Calculated properties

half-Heusler TiNiSn [F-43m] was studied in GGA-PBE, where its theoretical density equals 7.10 g/cm^3, its signed distance to the hull of all other phases (positive above) equals -112 meV/atom and its atomisation energy per atom equals 4.94 eV/atom. Measurements on it find a density of 7.14 g/cm³ (AgAsMg type, powder, X-ray density).
Cu<sub>7</sub>PbSn [P4/nmm, no. 129] was studied in GGA-PBE, where its theoretical density equals 8.81 g/cm^3, its signed distance to the hull of all other phases (positive above) equals 35 meV/atom, its atomisation energy per atom equals 3.39 eV/atom and its N(E<sub>F</sub>) equals 0.34 per eV per atom.
Within GGA-PBE, tetragonal NdRbTe4 [P4/nbm, tetragonal] is found to have a theoretical density of 5.43 g/cm^3 and a signed distance to the hull of all other phases (positive above) of -2 meV/atom.
KCu<sub>3</sub>S<sub>2</sub> [P-3m1, no. 164] was studied in GGA-PBE, where its theoretical density equals 3.30 g/cm^3 and its atomisation energy per atom equals 3.45 eV/atom. Measurements on KCu3S2 (CsAg3S2 type, C2/m) find a density of 4.46 g/cm³ (X-ray density, X-ray diffraction).
Tc2GaC [P63/mmc] was studied in r²SCAN, where its theoretical density equals 9.19 g/cm^3, its signed distance to the hull of all other phases (positive above) equals 231 meV/atom, its atomisation energy per atom equals 5.70 eV/atom and its N(E<sub>F</sub>) equals 0.58 per eV per atom.
TaMn<sub>2</sub>B<sub>4</sub> [Immm, no. 71] was studied in r²SCAN, where its theoretical density equals 8.99 g/cm^3, its signed distance to the hull of all other phases (positive above) equals -13 meV/atom, its atomisation energy per atom equals 6.20 eV/atom and its N(E<sub>F</sub>) equals 0.24 per eV per atom.
Within r²SCAN, MnFeO<sub>3</sub> [P1, no. 1] is found to have a theoretical density of 5.29 g/cm^3, a signed distance to the hull of all other phases (positive above) of 30 meV/atom and an atomisation energy per atom of 5.13 eV/atom. In the lab, MnFeO3 (bixbyite, Ia-3) shows a density of 4.945 g/cm³.
Within r²SCAN+rVV10, NaCdSb [F-43m, no. 216] is found to have a theoretical density of 5.40 g/cm^3 and an atomisation energy per atom of 2.12 eV/atom.